{"formula": "InGaZnO₄ in a low-density amorphous state at 5.53 g/cm³", "case": "O atom (bonded to 2 In and 1 Zn; 2.80 Å from the defect) at interstitial H (charge -1; as a hydroxyl; nearest metals Ga at 2.2 Å, Zn at 2.4 Å, In at 2.7 Å, Ga at 2.8 Å and Zn at 2.9 Å)", "xc": "LAK on r²SCAN geometries", "remark": "such values missed their lab check; a learned potential made the glass; metals trap two of the electrons, and in HSE06 such forms are almost never as stable as charge +1; includes a lasting rearrangement of the glass", "¹⁷O QCC (C_Q) [MHz]": 4.03}